r²SCAN + spin-orbit coupling predicts that Ca(SeH)I (P63mc) has a valence-band spin splitting of 0.00 meV and a CB spin splitting of 0.00 meV.
r²SCAN + spin-orbit coupling predicts that orthorhombic lead sulfide (Cmcm, no. 63) has a valence-band spin splitting of 0.00 meV, a coefficient α of the SOC-induced valence-band spin splitting of 0.00 eV Å, a CB spin splitting of 0.00 meV and a conduction-band spin-splitting constant α of 0.00 eV Å.
r²SCAN + spin-orbit coupling gives C10H15NO2 (P-1) a valence-band spin splitting of 0.00 meV, a coefficient α of the SOC-induced valence-band spin splitting of 0.00 eV Å, a CB spin splitting of 0.00 meV and a conduction-band spin-splitting constant α of 0.00 eV Å.
r²SCAN + spin-orbit coupling predicts that triclinic C10H8ClN3O4 (P-1, no. 2) has a valence-band spin splitting of 0.00 meV, a coefficient α of the SOC-induced valence-band spin splitting of 0.00 eV Å, a CB spin splitting of 0.00 meV and a conduction-band spin-splitting constant α of 0.00 eV Å.
r²SCAN + spin-orbit coupling gives monoclinic C13H14Br2Ti (C2/c, no. 15) a valence-band spin splitting of 0.00 meV, a coefficient α of the SOC-induced valence-band spin splitting of 0.00 eV Å, a CB spin splitting of 0.00 meV and a conduction-band spin-splitting constant α of 0.00 eV Å.
r²SCAN + spin-orbit coupling predicts that InGeTe3 (R-3) has a valence-band spin splitting of 0.00 meV, a coefficient α of the SOC-induced valence-band spin splitting of 0.00 eV Å, a CB spin splitting of 0.00 meV and a conduction-band spin-splitting constant α of 0.00 eV Å.
r²SCAN + spin-orbit coupling predicts that C4H8N2O (P21/c) has a valence-band spin splitting of 0.00 meV, a coefficient α of the SOC-induced valence-band spin splitting of 0.00 eV Å, a CB spin splitting of 0.00 meV and a conduction-band spin-splitting constant α of 0.00 eV Å.
r²SCAN + spin-orbit coupling predicts that orthorhombic K2BeS2 (Ibam, no. 72) has a valence-band spin splitting of 0.00 meV, a coefficient α of the SOC-induced valence-band spin splitting of 0.00 eV Å, a CB spin splitting of 0.00 meV and a conduction-band spin-splitting constant α of 0.00 eV Å.
r²SCAN + spin-orbit coupling gives LaMgGeBr (R-3m) a valence-band spin splitting of 0.00 meV, a coefficient α of the SOC-induced valence-band spin splitting of 0.00 eV Å, a CB spin splitting of 0.00 meV and a conduction-band spin-splitting constant α of 0.00 eV Å.
r²SCAN + spin-orbit coupling predicts that trigonal Ac2GeI2 (P-3m1, no. 164) has a valence-band spin splitting of 0.00 meV, a coefficient α of the SOC-induced valence-band spin splitting of 0.00 eV Å, a CB spin splitting of 0.00 meV and a conduction-band spin-splitting constant α of 0.00 eV Å.
r²SCAN + spin-orbit coupling predicts that orthorhombic TlHg3As2Cl3 (Pbcm, no. 57) has a valence-band spin splitting of 0.00 meV, a coefficient α of the SOC-induced valence-band spin splitting of 0.00 eV Å, a CB spin splitting of 0.00 meV and a conduction-band spin-splitting constant α of 0.00 eV Å.
r²SCAN + spin-orbit coupling gives trigonal KNaSO4 (P3m1, no. 156) a valence-band spin splitting of 0.00 meV and a CB spin splitting of 0.00 meV.
r²SCAN + spin-orbit coupling predicts that Li4UO5 (I4/m) has a valence-band spin splitting of 0.00 meV, a coefficient α of the SOC-induced valence-band spin splitting of 0.00 eV Å, a CB spin splitting of 0.00 meV and a conduction-band spin-splitting constant α of 0.00 eV Å.
r²SCAN + spin-orbit coupling predicts that tetragonal InAlTe2 (I-42d, no. 122) has a valence-band spin splitting of 19 meV and a CB spin splitting of 130 meV.
r²SCAN + spin-orbit coupling predicts that triclinic C9H7BN10 (P-1, no. 2) has a valence-band spin splitting of 0.00 meV, a coefficient α of the SOC-induced valence-band spin splitting of 0.00 eV Å, a CB spin splitting of 0.00 meV and a conduction-band spin-splitting constant α of 0.00 eV Å.
r²SCAN + spin-orbit coupling predicts that bayerite Al(OH)3 (P21/c) has a valence-band spin splitting of 0.00 meV, a coefficient α of the SOC-induced valence-band spin splitting of 0.00 eV Å, a CB spin splitting of 0.00 meV and a conduction-band spin-splitting constant α of 0.00 eV Å.
r²SCAN + spin-orbit coupling gives triclinic C5H6F6O2 (P1, no. 1) a valence-band spin splitting of 0.00 meV and a CB spin splitting of 0.00 meV.
r²SCAN + spin-orbit coupling predicts that K5LiGe2O7 (P21/c) has a valence-band spin splitting of 0.00 meV, a coefficient α of the SOC-induced valence-band spin splitting of 0.00 eV Å, a CB spin splitting of 0.00 meV and a conduction-band spin-splitting constant α of 0.00 eV Å.
r²SCAN + spin-orbit coupling gives KSr2AcS4 (P2/m) a valence-band spin splitting of 0.00 meV, a coefficient α of the SOC-induced valence-band spin splitting of 0.00 eV Å, a CB spin splitting of 0.00 meV and a conduction-band spin-splitting constant α of 0.00 eV Å.
r²SCAN + spin-orbit coupling gives tetragonal Rb2K5O2Br3 (I4/mmm, no. 139) a valence-band spin splitting of 0.00 meV, a coefficient α of the SOC-induced valence-band spin splitting of 0.00 eV Å, a CB spin splitting of 0.00 meV and a conduction-band spin-splitting constant α of 0.00 eV Å.
r²SCAN + spin-orbit coupling gives triclinic BaSrBiSbO6 (P-1, no. 2) a valence-band spin splitting of 0.00 meV, a coefficient α of the SOC-induced valence-band spin splitting of 0.00 eV Å, a CB spin splitting of 0.00 meV and a conduction-band spin-splitting constant α of 0.00 eV Å.
r²SCAN + spin-orbit coupling predicts that hexagonal Li2Ba2BiP (P-6m2, no. 187) has a valence-band spin splitting of 0.00 meV, a CB spin splitting of 0.00 meV and a conduction-band spin-splitting constant α of 0.10 eV Å.
r²SCAN + spin-orbit coupling gives monoclinic HgCd4Cl8 (C2/m, no. 12) a valence-band spin splitting of 0.00 meV, a coefficient α of the SOC-induced valence-band spin splitting of 0.00 eV Å, a CB spin splitting of 0.00 meV and a conduction-band spin-splitting constant α of 0.00 eV Å.
r²SCAN + spin-orbit coupling predicts that monoclinic BaSrGaGeN (P2_1/m, no. 11) has a valence-band spin splitting of 0.00 meV, a coefficient α of the SOC-induced valence-band spin splitting of 0.00 eV Å, a CB spin splitting of 0.00 meV and a conduction-band spin-splitting constant α of 0.00 eV Å.
r²SCAN + spin-orbit coupling predicts that monoclinic LiLa2AsO6 (C2/m, no. 12) has a valence-band spin splitting of 0.00 meV, a coefficient α of the SOC-induced valence-band spin splitting of 0.00 eV Å, a CB spin splitting of 0.00 meV and a conduction-band spin-splitting constant α of 0.00 eV Å.
r²SCAN + spin-orbit coupling gives monoclinic CsGaTe2 (C2/c, no. 15) a valence-band spin splitting of 0.00 meV, a coefficient α of the SOC-induced valence-band spin splitting of 0.00 eV Å, a CB spin splitting of 0.00 meV and a conduction-band spin-splitting constant α of 0.00 eV Å.
r²SCAN + spin-orbit coupling gives CaBi2PtO6 (R3) a valence-band spin splitting of 210 meV, a CB spin splitting of 110 meV and a conduction-band spin-splitting constant α of 0.67 eV Å.
r²SCAN + spin-orbit coupling gives La2O2(CN2) (P-3m1) a valence-band spin splitting of 0.00 meV, a coefficient α of the SOC-induced valence-band spin splitting of 0.00 eV Å, a CB spin splitting of 0.00 meV and a conduction-band spin-splitting constant α of 0.00 eV Å.
r²SCAN + spin-orbit coupling predicts that trigonal Li4GaBr5 (P3m1, no. 156) has a valence-band spin splitting of 110 meV, a CB spin splitting of 6 meV and a conduction-band spin-splitting constant α of 0.13 eV Å.
r²SCAN + spin-orbit coupling predicts that hexagonal SrCaSn (P-62m, no. 189) has a valence-band spin splitting of 0.00 meV and a CB spin splitting of 0.00 meV.
r²SCAN + spin-orbit coupling predicts that orthorhombic LaAuTeS (Pbcm, no. 57) has a valence-band spin splitting of 0.00 meV, a coefficient α of the SOC-induced valence-band spin splitting of 0.00 eV Å, a CB spin splitting of 0.00 meV and a conduction-band spin-splitting constant α of 0.00 eV Å.
r²SCAN + spin-orbit coupling gives orthorhombic Ca2LaVN4 (Pmn2_1, no. 31) a valence-band spin splitting of 0.00 meV, a coefficient α of the SOC-induced valence-band spin splitting of 0.12 eV Å and a CB spin splitting of 0.00 meV.